Calculated properties

| crystal | space group | case | method | remark | result |
|---|---|---|---|---|---|
| Te | - | (100) film, about 11 Å thick | PBEsol | doubtful | average DOS within approximately ±0.2 eV of the Fermi level 0.510 states/eV per atom |
| As$_{2}$CaPd$_{2}$ | #139 | - | SCAN | - | average DOS within approximately ±0.2 eV of the Fermi level 0.370 states/eV per atom |
| C$_{2}$TiW | #187 | - | PBE | - | average DOS within approximately ±0.2 eV of the Fermi level 0.366 states/eV per atom; average band velocity magnitude at E$_{F}$ 6.173 10⁵ m/s |
| lithium iron arsenide(100) slab | #129 | 5.7 Å slab | vdW-DF-C09 | - | average DOS within approximately ±0.2 eV of the Fermi level 0.769 states/eV per atom; DOS spin polarization near E$_{F}$ -25.83 %; maximum site-projected spin moment 1.867 μB |
| calcium diazenide | - | (100) thin film, approximately 9 Å thick | PBE+D3 | - | average DOS within approximately ±0.2 eV of the Fermi level 0.598 states/eV per atom |
| AgSn$_{2}$(110) slab | #139 | 9.1 Å slab | PBEsol | doubtful | average DOS within approximately ±0.2 eV of the Fermi level 0.525 states/eV per atom |
| AgAl$_{6}$(11-20) slab | #148 | 7.5 Å slab | LDA | - | average DOS within approximately ±0.2 eV of the Fermi level 0.366 states/eV per atom |
| MnP-type nickel monosilicide(100) slab | - | 10.3 Å slab | PBE | - | average DOS within approximately ±0.2 eV of the Fermi level 0.401 states/eV per atom |
| B2 YRh | Pm-3m | (110) surface, 9.6 Å film | PBE | - | average DOS within approximately ±0.2 eV of the Fermi level 0.648 states/eV per atom |
| RhRu(001) slab | #12 | 4.1 Å slab | r2SCAN | - | average DOS within approximately ±0.2 eV of the Fermi level 1.407 states/eV per atom |
| NiCu3 | Pmmm | (110) surface, 4.1 Å film | PBE | doubtful | average DOS within approximately ±0.2 eV of the Fermi level 0.736 states/eV per atom |
| B2 cobalt aluminide(110) slab | - | 4.0 Å slab | PBE | - | average DOS within approximately ±0.2 eV of the Fermi level 1.432 states/eV per atom |